Simulation summary

Within HSE12s, rhombohedral Cu3Al (R-3m) is found to have a calculated Eg of 0.00 eV. orthorhombic Cs2Pd2PtSe4 (Fmmm) was studied in DFT (PBEsol) (remark: without LO-TO splitting), where its highest Γ-point phonon frequency equals 250 1/cm. trigonal Mg2CdZn3Te6 (P3m1) (+2.4% biaxial strain in the (0001) plane) was studied in r2SCAN meta-GGA, where its strain along the (0001) plane normal equals -1.566 %. trigonal Lu3As2S (P-3m1) was studied in DFT (PBEsol), where its bulk modulus equals 92 GPa. cubic V4GeTe8 (F-43m) was studied in DFT-LDA, where its D(E) averaged from about 0.4 eV below to about 0.4 eV above EF equals 0.660 states/eV per atom, its spin polarisation near the Fermi level equals -8.85 % and its largest atomic spin magnetic moment equals 1.000 μ_B. Within DFT (PBEsol), Hf4RhZn (P4/mmm) is found to have a D(E) averaged from about 0.4 eV below to about 0.4 eV above EF of 0.653 states/eV per atom. Within r2SCAN meta-GGA, cubic Tl2SBr6 (Fm-3m) is found to have a highest Gamma-point phonon wavenumber of the calculated cell of 294.6 1/cm. Within DFT (PBEsol), RbLiGeF6 (P312) is found to have a conduction-band effective mass of 0.70 mₑ.